DFT results

Calculations on the (10$\bar{1}$0) surface plane of Ca$_{3}$PtGa$_{3}$Sn$_{2}$ intermetallic (P$\bar{6}$2m, No. 189) (12.5 Å film) with r2SCAN yield a mean nearest-neighbour (NN) spacing of 2.815 Å, a film thickness t from the outermost nuclear positions of 11.22 Å and a shortest interatomic distance of 2.666 Å.

With HSE06, we obtain for the (010) surface of Mg2ZnO3 (Cmmm) (12.7 Å film) a mean nearest-neighbour (NN) spacing of 2.103 Å, a film thickness t from the outermost nuclear positions of 10.60 Å and a shortest interatomic distance of 2.086 Å.

With r2SCAN, we obtain for the (110) surface plane of Zr$_{3}$FeCu intermetallic (C2/m, No. 12) (9.1 Å film) a mean nearest-neighbour (NN) spacing of 2.422 Å, a film thickness t from the outermost nuclear positions of 8.694 Å and a shortest interatomic distance of 2.190 Å.

Calculations on the (100) surface plane of silver zinc gallium oxide AgZn$_{2}$GaO$_{4}$ (I$\bar{4}$2m, No. 121) (9.6 Å film) with HSE06 yield a mean nearest-neighbour (NN) spacing of 1.907 Å, a film thickness t from the outermost nuclear positions of 9.168 Å and a shortest interatomic distance of 1.786 Å.

Calculations on the (110) surface of Pt4Pd4Bi (I4/mmm) (12.0 Å film) with r2SCAN yield a mean nearest-neighbour (NN) spacing of 2.750 Å, a film thickness t from the outermost nuclear positions of 10.20 Å and a shortest interatomic distance of 2.680 Å.

Calculations on the (001) surface plane of scandium germanide ScGe$_{3}$ (Cmcm, No. 63) (3.8 Å film) with r2SCAN yield a mean nearest-neighbour (NN) spacing of 2.607 Å, a film thickness t from the outermost nuclear positions of 2.135 Å and a shortest interatomic distance of 2.542 Å.

Calculations on the (100) surface plane of cesium gold germanide Cs$_{3}$AuGe$_{4}$ (Pmmn, No. 59) (10.7 Å film) with HSE06 yield a mean nearest-neighbour (NN) spacing of 2.912 Å, a film thickness t from the outermost nuclear positions of 9.989 Å and a shortest interatomic distance of 2.539 Å.

Calculations on a slab model of the (0001) surface of Zr$_{3}$In intermetallic (about 10 Å thick, with Al for the outermost In) with PBEsol yield a mean nearest-neighbour (NN) spacing of 2.993 Å, a separation of the outermost nuclei along the surface normal of 7.493 Å and a distance from a substituted site to the nearest host atom in the film of 2.963 Å.

Calculations on the (010) surface plane of calcium zinc silicide Ca$_{3}$Zn$_{2}$Si$_{4}$ (C2/m, No. 12) (6.1 Å film) with r2SCAN yield a mean nearest-neighbour (NN) spacing of 2.562 Å, a film thickness t from the outermost nuclear positions of 4.325 Å and a shortest interatomic distance of 2.243 Å.

Calculations on the (110) surface of Co4PdNi (Amm2) (5.4 Å film) with PBEsol yield a mean nearest-neighbour (NN) spacing of 2.364 Å, a film thickness t from the outermost nuclear positions of 4.526 Å and a shortest interatomic distance of 2.293 Å.

Calculations on the (0001) surface plane of PtCu$_{3}$ intermetallic (P6$_{3}$/mmc, No. 194) (4.2 Å film) with r2SCAN yield a mean nearest-neighbour (NN) spacing of 2.548 Å, a film thickness t from the outermost nuclear positions of 2.128 Å and a shortest interatomic distance of 2.540 Å.

With PBEsol, we obtain for the (100) surface plane of mercury zinc telluride Hg$_{2}$Zn$_{3}$Te$_{5}$ (I$\bar{4}$m2, No. 119) (8.8 Å film) a mean nearest-neighbour (NN) spacing of 2.645 Å, a film thickness t from the outermost nuclear positions of 7.395 Å and a shortest interatomic distance of 2.584 Å.

With PBEsol, we obtain for a (101) film of BaRu2As2 (about 8 Å thick (on the ordered crystal's own axes), with P for the outermost As) a mean nearest-neighbour (NN) spacing of 2.513 Å, a separation of the outermost nuclei along the surface normal of 6.274 Å and a distance from a substituted site to the nearest host atom in the film of 2.251 Å.

Calculations on the (101) surface of Co2CuAl3 (P4/mmm) (13.4 Å film) with PBEsol yield a mean nearest-neighbour (NN) spacing of 2.432 Å, a film thickness t from the outermost nuclear positions of 12.45 Å and a shortest interatomic distance of 2.340 Å.

With r2SCAN, we obtain for the (11-20) surface of Cu3Sn (P63/mmc) (13.7 Å film) a mean nearest-neighbour (NN) spacing of 2.537 Å, a film thickness t from the outermost nuclear positions of 12.85 Å and a shortest interatomic distance of 2.427 Å.

Calculations on Ru4IrNiAl4(1 1 0) (P4mm) (6.2 Å film) with r2SCAN yield a mean nearest-neighbour (NN) spacing of 2.513 Å, a film thickness t from the outermost nuclear positions of 4.349 Å and a shortest interatomic distance of 2.442 Å.

Calculations on the (010) surface plane of rubidium lithium vanadium sulfide Rb$_{2}$LiVS$_{4}$ (Fddd, No. 70) (13.0 Å film) with HSE06 yield a mean nearest-neighbour (NN) spacing of 2.454 Å, a film thickness t from the outermost nuclear positions of 11.95 Å and a shortest interatomic distance of 2.111 Å.

Calculations on the (001) surface of CaPbO3 (Pnma) (11.3 Å film) with HSE06 yield a mean nearest-neighbour (NN) spacing of 2.165 Å, a film thickness t from the outermost nuclear positions of 10.17 Å and a shortest interatomic distance of 2.033 Å.

Calculations on the (110) surface plane of MgZrPd$_{2}$ intermetallic (Fm$\bar{3}$m, No. 225) (6.9 Å film) with r2SCAN yield a mean nearest-neighbour (NN) spacing of 2.734 Å, a film thickness t from the outermost nuclear positions of 4.902 Å and a shortest interatomic distance of 2.678 Å.

With r²SCAN+D3(BJ), we obtain for an atomically thin sheet of niobium tin sulfide Nb$_{2}$Sn$_{3}$S$_{10}$ (C2/m, No. 12) (1 layer) a mean nearest-neighbour (NN) spacing of 2.469 Å, a separation of the outermost nuclei along the surface normal of 3.230 Å, a lattice parameter along the a axis of 3.578 Å and a cell parameter along the b axis of 32.37 Å.

Calculations on the (110) surface plane of RhCo intermetallic (I4$_{1}$/amd, No. 141) (5.1 Å film) with r2SCAN yield a mean nearest-neighbour (NN) spacing of 2.495 Å, a film thickness t from the outermost nuclear positions of 3.628 Å and a shortest interatomic distance of 2.469 Å.

Calculations on the Hg$_{2}$SiS$_{4}$(101) surface (I$\bar{4}$2m, No. 121) (10.1 Å film) with HSE06 yield a mean nearest-neighbour (NN) spacing of 2.207 Å, a film thickness t from the outermost nuclear positions of 8.690 Å and a shortest interatomic distance of 2.102 Å.

Calculations on an atomically thin sheet of hafnium titanium tin sulfide Hf$_{2}$TiSnS$_{8}$ (C2/m, No. 12) (1 layer) with r²SCAN+D3(BJ) yield a mean nearest-neighbour (NN) spacing of 2.486 Å, a separation of the outermost nuclei along the surface normal of 3.168 Å, a lattice parameter along the a axis of 3.590 Å and a cell parameter along the b axis of 12.47 Å.

With PBEsol, we obtain for the (010) surface plane of nickel germanide Ni$_{5}$Ge (Cmmm, No. 65) (15.5 Å film) a mean nearest-neighbour (NN) spacing of 2.437 Å, a film thickness t from the outermost nuclear positions of 13.70 Å and a shortest interatomic distance of 2.412 Å.